Calculated properties

wurtzite AlN in P63mc, C on N's site next to Mg on Al's site, charge 0, spin 1, about Cs symmetry, nucleus: Al with 3 N at 1.85 to 1.88 Å and 1 C at 2.01 Å, 2.01 Å from the atom with the most spin, mean of 2 alike / r2SCAN on HSE06 geometries (remark: the ground state is unsure) / e²qQ/h of ²⁷Al 8.29 MHz / integrated spin magnetization in the atom's Voronoi volume 0.052 electrons
α-quartz GeO₂, magnesium incorporated on the germanium sublattice (Mg_{Ge}), charge -1, spin 1/2, about C2 symmetry, nucleus: Ge with 4 O at 1.73 to 1.74 Å, 4.43 Å from the atom with the most spin, mean of 2 alike / hybrid DFT (HSE06) (remark: the isotropic part lacks core polarization) / ⁷³Ge hyperfine principal value A1 (ordered by increasing magnitude) 0.67 MHz / ⁷³Ge principal hyperfine coupling constant of intermediate magnitude 0.71 MHz / ⁷³Ge principal hyperfine coupling constant (largest in magnitude) 0.74 MHz
2×1-reconstructed Ge(100) slab with both atoms of every dimer singly H-terminated, surface Ge atom (bonded to 3 Ge, and to Cl of the adsorbate; 0.1 Å below the adsorbate-free surface's top heavy atom) beside the adsorbed product of the step Ge-H* + BCl3 → Ge-Cl* + BHCl2, adsorbed at an areal density of 0.78/nm² / PBEsol ΔSCF on r2SCAN+rVV10 geometries (remark: a 3p hole stands in for the 3d one; the product may have lower forms) / Ge 3d5/2 binding energy (referenced to the vacuum level of the adsorbate-free surface, calibrated to one measured line) 34.24 eV / XPS chemical shift of Ge 3d5/2 from the substrate component 0.53 eV
amorphous Al2O3 on amorphous In3GaZn2O8, Ga atom (bonded to 3 O at 1.89 to 1.92 Å and 1 In at 2.71 Å; 1.8 Å from the defect's centre; 1.2 Å into the amorphous In3GaZn2O8 from the interface) at an O vacancy (charge 0; 1.1 Å into the amorphous In3GaZn2O8 from the interface) in a stack / PBEsol ΔSCF on HSE06 geometries (remark: atoms' shifts narrowly missed their lab check; one small model of the interface; includes a wider rearrangement of the stack; atoms move off their sites) / defect-induced shift in the Ga 2p binding energy of the same atom -0.48 eV / Ga 2p core-level shift in the initial-state approximation, with respect to the same atom in the absence of the defect 0.18 eV / ΔEB^final(Ga 2p), screening term only, vs. the same atom without the defect -0.66 eV
rhenium atom replacing tin in a free-standing 1T-SnS₂ monolayer / r2SCAN+rVV10 (remark: a lower bound, as the guest's own compounds aren't counted; not checked against measurements) / E_form (neutral, Sn-rich, hcp Re reservoir) 0.70 eV / E_form (neutral, S-rich, hcp Re reservoir) -0.68 eV
Y atom at the [12̄10]-axis symmetric tilt grain boundary on the (101̄2) plane of hcp Ru, preferred segregation site, areal solute density 1/0.69 nm⁻² / DFT (r2SCAN) / closest Y-Ru separation at the solute atom 2.69 Å / Q_Bader(Y solute) 1.54 e / Voronoi volume of the Y solute 16.5 Å^3
one rhodium atom incorporated on the tantalum sublattice of TaSi₂ at 4.2 Å below the silicon-terminated (101̄2) face / RPBE on rescaled rev-vdW-DF2 geometries (remark: the same calculation in rev-vdW-DF2 missed its lab check on pure metals) / substitution energy of Rh for Ta relative to bulk Rh and bulk Ta 0.85 eV
MgAl2O4 spinel in Fd-3m, Pd on Mg's site, in the growth that favours it most, with chemical potentials relative to the elements of -0.09 eV for Pd and -5.14 eV for Mg / r2SCAN with HSE06 band edges (remark: an unsure finite-size correction; not checked against measurements) / formation energy in the +3 charge state with the Fermi level at the valence band maximum -1.02 eV